Computed values

Compound; Symmetry; Case; Method; Remark; Result
hexagonal cesium iridium oxide CsIr3O6; P6_3/mcm, No. 193; NSP calculation; r2SCAN; -; "mass density 7.47 g/cm³; cohesive energy (E_coh) 4.86 eV/atom; DOS(EF) 0.85 per eV per atom"
hexagonal scandium aluminum oxide ScAlO3; P6_3/mmc, No. 194; -; HSE06; -; calculated band-gap energy 5.93 eV
triclinic Ag3PdIn2(SO4)6; P-1, No. 2; -; r2SCANh; the magnetic order is undecided; net magnetic moment μ 0.03 μB/atom
monoclinic tantalum niobium carbide TaNbC; P2_1/m, No. 11; dilute-limit Cu incorporation; r2SCAN; -; "Cu solution enthalpy 2.84 eV; ΔH_sol(Cu) at saturation 2.84 eV; relaxation volume of the Cu solute -3.4 Å3; heat of solution at saturation minus that from the element 0.00 eV"
rhombohedral indium hafnium sulfide InHf4S8; R3m, No. 160; -; r2SCAN; -; net magnetic moment μ 0.00 μB/atom
orthorhombic zirconium aluminum nitride Zr3AlN; Cmcm, No. 63; -; r2SCAN; -; "elastic shear modulus 97 GPa; modulus of elasticity 239 GPa"
Mg2Zr5O12; P-1; -; r2SCAN; -; bulk modulus B0 188 GPa
Cd(OH)Cl; P-3m1; -; r2SCAN+rVV10; -; "CB to CB+1 separation ΔE at the CBM k-point 2.41 eV; smallest separation ΔE_min to the next band for near-edge hole states 0.00 eV; smallest principal effective mass of holes 1.49 m0; hole effective mass in the heaviest direction 10.08 m0; absolute VBM offset between spin channels 0.00 eV; energy separation between the highest and second-highest valence bands at the VBM k-point 0.00 eV"
hexagonal lithium gallium niobium oxide LiGaNb2O4; P6_3/mmc, No. 194; -; r2SCAN; -; average volume per atom 10.8 A^3/atom
orthorhombic B4AsP3; Pmn2_1, No. 31; -; r2SCAN; -; "elastic shear modulus 165 GPa; modulus of elasticity 370 GPa"
PbMo3O6(PO4)2; P21/m; -; r2SCAN+U; -; bulk modulus B0 71 GPa
Co2ZnGa4Ge; P-1; (111) surface, no spin; r2SCAN+rVV10; -; γ_surf 1.22 J/m²
Y5GaSiS3; Cm; (010) surface; r2SCAN; on (010), N next to Y, H to Ga and Y; "kinetic barrier to dissociation of surface-bound NH3 with the r2SCAN meta-GGA 0.98 eV; ETS for NH3 dissociation in r2SCAN -0.01 eV"
orthorhombic ZnAlPS; Pca2_1, No. 29; -; HSE06; -; calculated smallest direct gap 3.59 eV
tetragonal K5Ba3Bi4Hf4O24; P-42m, No. 111; -; r2SCAN; -; "elastic shear modulus 91 GPa; modulus of elasticity 227 GPa"
cubic actinium palladium thorium sulfide Ac3Pd12ThS16; Fm-3, No. 202; -; r2SCAN; -; enthalpy of formation -1.12 eV/atom
double perovskite LiSr2OsO6(112) surface; -; -; r2SCAN; -; γ_surf 0.74 J/m²
tetragonal europium gallium oxide Eu3GaO; P4/mbm, No. 127; -; r2SCAN; -; bulk modulus B0 51 GPa
rhombohedral gadolinium lutetium oxide Gd5Lu3O12; R-3, No. 148; -; r2SCAN; -; average volume per atom 15.0 A^3/atom
ZnBeAlSi2N5; P1; -; r2SCAN; -; average volume per atom 9.5 A^3/atom
PdCd2In; P63/mmc; -; r2SCAN; -; "elastic shear modulus 31 GPa; modulus of elasticity 82 GPa"
Ho3Rh2Si3; Cmcm; -; r2SCAN; -; average volume per atom 18.7 A^3/atom
monoclinic Tl2YSb4O12Cl; Cm, No. 8; -; r2SCAN+rVV10; -; "elastic shear modulus 81 GPa; modulus of elasticity 204 GPa"
hexagonal Tm-In compound Tm5In3; P6_3/mcm, No. 193; -; r2SCAN; -; "mass density 8.96 g/cm³; decomposition energy ΔEd (compound minus competing phases) 15 meV per atom; DOS(EF) 1.09 per eV per atom"